{"compound": "bare (110) face of RuAl", "system": "Ta atom (bonded to 5 F, and to 2 Ru and Al of the surface) of intact adsorbed TaF5, surface coverage 1.00 nm⁻²", "method": "PBEsol ΔSCF on r2SCAN+rVV10 geometries", "remark": "its lab check passed, but had no case like this; its calibration, in a metal, may not carry over; less sure for a transition metal in a compound", "Ta 4f7/2 binding energy (referenced to the Fermi level, calibrated to one measured line) [eV]": 25.05}
{"compound": "Si(100)(2×1) with 0.5 ML OH and 0.5 ML H paired on each dimer, with OH confined to one side of the row", "system": "Ta atom (bonded to 5 N, and to O of the surface) of intact adsorbed Ta(NMe2)5, surface coverage 0.85 nm⁻²", "method": "HSE06 ΔSCF on r2SCAN+rVV10 geometries", "remark": "its lab check passed, but had no case like this; its calibration, in a metal, may not carry over; less sure for a transition metal in a compound", "E_B(Ta 4f7/2) (adsorbate-free surface E_vac = 0, calibrated to one experimental line) [eV]": 28.92}